DFT results

Q: What does rev-vdW-DF2//r2SCAN+rVV10 give for CoCp(CO)2 adsorbed on dried amorphous SiO2, with strained, exposed Si and 1.4 free OH per nm² (coverage 0.69 per nm², reacted: its Co on 1 Si, 1 of its C on 1 O, inserted into a surface bond, and in the surface 1 Si-O bond opened) (remark: the same calculation in r2SCAN+rVV10 missed its lab check; one small patch, and a learned potential made the glass; the surface is metastable, as it has a lower form; other products may be lower)?
A: The reactive adsorption energy from the gas (negative if exothermic) is -1.14 eV.

Task: estimate the r2SCAN+rVV10 result for HCOOH adsorbed on H-terminated Si(110), with one H on each top Si atom (coverage 0.80 per nm², reacted: CH3O2 (with H from the surface, on Si)) (remark: not checked against measurements; other products may be lower).
Answer: reactive adsorption energy from the gas (negative if exothermic) -1.10 eV